| Crystal | System | Method | Remark | Interatomic distance between bonded Rh and H atoms [angstrom] | Rh-Rh bond length (min) [angstrom] | Longest Rh–Rh bond length [angstrom] |
|---|---|---|---|---|---|---|
| adsorbate-free Rh (111) facet | surface Rh atom (bonded to H and 9 Rh; level with the adsorbate-free surface's top heavy atom; one of 6 alike) beside reacted SiH3Cl (split into ClSi (on Rh) and 3 × H (on Rh)), adsorbed at an areal density of 1.01/nm² | r2SCAN+rVV10 | other products may be lower | 1.87 | 2.61 | 2.74 |